formula	space group	theory	volume [Å3/atom]
CeHfF7	P21	r²SCAN+rVV10	17